| Formula | System | Theory | Remark | Result |
|---|---|---|---|---|
| CH2CHCHCH2 on Ru(0001) | 1.02 nm² of surface per periodic cell | r²SCAN+rVV10//rev-vdW-DF2 | a forced packing, past saturation | mean adsorption energy per adsorbate (negative if bound) (4.9 per nm²) -1.40 eV |
| AlCl on Co(0001) | 0.85 nm² of surface per periodic cell | r²SCAN+rVV10//rev-vdW-DF2 | not checked against measurements; lies above a mixture of thinner and denser layers in rev-vdW-DF2 | mean adsorption energy per adsorbate (negative if bound) (3.5 per nm²) -3.06 eV |